First-principles data

We ran r2SCAN+rVV10 with the gap of HSE06, with independent particles on ScInTe3 (R3m) and found that its highest principal refractive index at 1550 nm is 3.28.
When CdZn2S3 (Cc) is calculated with r2SCAN with the gap of HSE06, with independent particles, the highest principal refractive index at 1550 nm is 2.31.
When CdGa4P4S (R3m) is calculated with r2SCAN with the gap of HSE06, with independent particles, the highest principal refractive index at 1550 nm is 2.90.
When AgHgSBr (Pmma) is calculated with r2SCAN+rVV10 with the gap of HSE06, with independent particles, the highest principal refractive index at 1550 nm is 2.38.
When InGa3N4 (P-43m) is calculated with r2SCAN with the gap of HSE06, with independent particles, the highest principal refractive index at 1550 nm is 2.36.
When Mg3ZnTe4 (P-43m) is calculated with r2SCAN with the gap of HSE06, with independent particles, the highest principal refractive index at 1550 nm is 2.38.
When AgMg2InTe4 (I-42m) is calculated with r2SCAN+rVV10 with the gap of HSE06, with independent particles, the highest principal refractive index at 1550 nm is 2.61.
We ran r2SCAN with the gap of HSE06, with independent particles on Ag2InGaTe4 (I-4) and found that its highest principal refractive index at 1550 nm is 3.05.
When AgMg2InSe4 (Cm) is calculated with r2SCAN+rVV10 with the gap of HSE06, with independent particles, the highest principal refractive index at 1550 nm is 2.46.
We ran r2SCAN with the gap of HSE06, with independent particles on Zn3Al2S6 (Cm) and found that its highest principal refractive index at 1550 nm is 2.23.
When orthorhombic Ag8GeS6 is calculated with r2SCAN with the gap of HSE06, with independent particles, the highest principal refractive index at 1550 nm is 2.80.
We ran r2SCAN+rVV10 with the gap of HSE06, with independent particles on AgBSe2 (I-42d) and found that its highest principal refractive index at 1550 nm is 2.85.
When cubic AlSb is calculated with r2SCAN with the gap of HSE06, with independent particles, the highest principal refractive index at 1550 nm is 3.21.
When HgGa4P4Se (R3m) is calculated with r2SCAN with the gap of HSE06, with independent particles, the highest principal refractive index at 1550 nm is 3.14.
We ran r2SCAN with the gap of HSE06, with independent particles on CuBSeS (I212121) and found that its highest principal refractive index at 1550 nm is 2.82.
We ran r2SCAN with the gap of HSE06, with independent particles on Ga3AlP4 (I-42m) and found that its highest principal refractive index at 1550 nm is 2.94.